DFT results

Task: estimate the r²SCAN result for CoNiInSb (Pmma).
Answer: magnetic moment 0.29 μB/atom

Q: What does PBEsol give for Ag at the Ru position (Ag$_\text{Ru}$) in Mo$_{3}$Ru (Pm$\bar{3}$n) (1 in 8)?
A: The energy of substitution is 1.37 eV.

Q: What does PBEsol give for La$_{3}$In$_{3}$Sc$_{2}$O$_{12}$ (R3)?
A: The formation energy referenced to the R$\bar{3}$ phases of In$_{3}$ScO$_{6}$ and La$_{3}$ScO$_{6}$ is 49.07 meV per atom.

Task: estimate the r²SCAN result for In$_{8}$GaBi$_{2}$ (Immm).
Answer: N(E) within ~0.4 eV of E$_{F}$ 0.423 states/eV per atom

Task: estimate the r²SCAN result for a (110)-oriented Mg$_{4}$Ag$_{5}$Sn surface (P4/mmm) (4.8 Å film).
Answer: N(E) within ~0.2 eV of E$_{F}$ 0.359 states/eV per atom

Task: estimate the PBEsol+U result for Mn at the vanadium position (Mn$_\text{V}$) in NbVO$_{5}$ (Pnma) (1 in 4).
Answer: total spin moment m$_{s}$ of the cell 2 Bohr magnetons and largest local spin magnetic moment μ$_{spin}$ 1.759 Bohr magnetons

Task: estimate the PBEsol+DMFT result for AgFeF$_{4}$ (Cmcm) (remark: not the ground state).
Answer: largest long-lived d-shell local moment in the paramagnetic state 4.824 Bohr magnetons and max. instantaneous d moment 4.840 Bohr magnetons

Q: What does MS0 give for Ca$_{2}$PdAu (P2$_{1}$/m)?
A: The N(E) within ~0.2 eV of E$_{F}$ is 0.340 states/eV per atom.

Task: estimate the r²SCAN result for Ge at the C position (Ge$_\text{C}$) (next to 3 Nb and 3 V) in V$_{2}$NbTa$_{2}$C$_{5}$ (R$\bar{3}$m) (1 in 20) (remark: doubtful: the cells may differ in a second way, such as a distortion that only some of them made, so their differences needn't come from the stated change).
Answer: N(E) within ~0.4 eV of E$_{F}$ 0.349 states/eV per atom

Task: estimate the SG4 result for a neutral Te interstitial in Hf6NiTe2 (P31m) (27-atom cell).
Answer: N(E) within ~0.4 eV of E$_{F}$ 0.733 states/eV per atom

Q: What does HISS+SOC give for the (100) surface of Sr2Ti2Bi2OF2 (I4/mmm) (4.1 Å film)?
A: The computed electronic band gap is 0.47 eV.

Task: estimate the MACE-MPA-0 (machine-learned potential) result for As at the Si position (As$_\text{Si}$) in MoIrSi (Pnma) (1 in 8).
Answer: energy of substitution 1.13 eV